Computed values

We ran LDA on a sheet of SiSe (space group Cmc21) (3 layers) and found that its mean electron effective mass is 0.37 m_e.

We ran PBEsol on trigonal intermetallic Ta₃Mn₇FeAl (space group #156) and found that its density of states within about 0.4 eV of the Fermi level is 1.195 states/eV per atom, its spin polarisation near the Fermi level is -0.02 % and its largest spin moment on one atom is 0.578 μB.

We ran PBEsol on a (100)-oriented surface of tetragonal intermetallic Fe₅Ir₄ (space group #139) (film 7.8 angstroms in thickness) and found that its density of states within about 0.2 eV of the Fermi level is 1.477 states/eV per atom, its spin polarisation near the Fermi level is -5.76 % and its largest spin moment on one atom is 2.767 μB.

When a (100)-oriented surface of tetragonal Ga₃NP₂ (space group #119) (film 3.6 angstroms in thickness) is calculated with SCAN, the electron affinity is 4.00 eV.

When rhombohedral Pb₄CdS₃Se₂ (space group #160) is calculated with SevenNet-0 (machine-learned potential), the formation energy is -0.54 eV/atom.

When a (110)-oriented surface of tetragonal intermetallic Hf₄IrAu (space group #123) (film 4.6 angstroms in thickness) is calculated with LDA (remark: doubtful: it includes the strain energy of another functional's geometry), the surface energy is 2.28 J/m2.

We ran r2SCAN on Sb replacing Ge in orthorhombic YAlGeO₅ (space group #55) (1-in-4 replacement) and found that its lattice constant a is 7.211 Å, its lattice constant b is 8.462 Å, its lattice constant c is 5.687 Å, its mean distance from the doped site to its 5 nearest neighbours is 2.009 Å and its change in volume per atom is 2.443 %.

When a (010)-oriented surface of orthorhombic intermetallic Pd₃Au₄ (space group #71) (film 3.9 angstroms in thickness) is calculated with r2SCAN, the mean distance to the nearest neighbour is 2.782 Å, the distance between the film's outermost nuclei is 2.078 Å and the shortest distance between two atoms is 2.777 Å.

We ran HSE03 on a (110)-oriented surface of orthorhombic IrGe (iridium germanide) (space group #62) (film 9.0 angstroms in thickness) (remark: doubtful: it includes the strain energy of another functional's geometry) and found that its surface energy is 1.95 J/m2.

We ran WC on orthorhombic Ca₂CdAsSb (space group #36) and found that its mean electron effective mass is 0.11 m_e.

We ran optB88-vdW on TiRh4Zn2Al (space group P4/mmm) and found that its density of states within about 0.4 eV of the Fermi level is 0.263 states/eV per atom.

When a two-dimensional crystal of monoclinic RhClI₂ (space group #12) (2-layer-thick film) is calculated with HSE06+D3, the electron affinity is 4.20 eV.